Simulation summary

Ba2LiAuAs2 (P-6m2), (10-10)-plane biaxial strain: -2%
functional: DFT (PBEsol)
remark: without LO-TO splitting
highest zone-center phonon: 374 cm-1

Mg2ScPd3 (P4/mmm), +3% uniaxial strain along [110], other dimensions held
functional: DFT (r2SCAN)
lowest optical phonon at the zone centre (negative if imaginary): 78.33 cm⁻¹

RaCd2P2 (P-3m1)
functional: WC
electron effective mass: 0.05 m_e

La3Y3InGa2Ge3 (C2)
functional: DFT (r2SCAN)
volume: 26 Å³/atom

RbYS2 (P63/mmc), (10-10)-plane biaxial strain: +2.25%
functional: r²SCAN-L
calculated smallest direct gap: 3.160 eV

CrPdFeNi3 (R3m)
functional: DFT (PBEsol)
remark: not the ground state
density of states within about 0.4 eV of the Fermi level: 1.478 states/eV per atom
spin polarisation near the Fermi level: 19.21 %
shear modulus (Hill average): 82.19 GPa
Young's modulus (Hill average): 214.0 GPa
highest zone-centre vibration of the computed cell: 416.1 cm⁻¹
largest spin moment on one atom: 2.732 μB

Y2ZnGeO6 (R-3)
functional: DFT (r2SCAN)
lowest optical phonon at the zone centre (negative if imaginary): 77.73 cm⁻¹

BaCaZn2Al2 (P-3m1)
functional: DFT (PBEsol)
density of states within about 0.2 eV of the Fermi level: 0.474 states/eV per atom
shear modulus (Hill average): 31.23 GPa
Young's modulus (Hill average): 76.02 GPa
elastic constant C11: 107.7 GPa
elastic constant C12: 23.51 GPa
elastic constant C13: 19.86 GPa

SrNbO3 (I4/mcm)
functional: hybrid DFT (HSE06)
formation energy: -2.9 eV/atom

K2TeBr4I2 (I4/m), +1.5% biaxial strain in the (001) plane
functional: hybrid DFT (HSE06)
calculated smallest direct gap: 2.742 eV

MgLi2SnS4 (I-42m)
functional: DFT (PBEsol)
static dielectric constant: 7

In3Y2SbTe6 (Cm)
functional: PET-OMAD-S (machine-learned potential)
transverse speed of sound in a polycrystal: 1.672 km/s
elastic Debye temperature: 173.1 K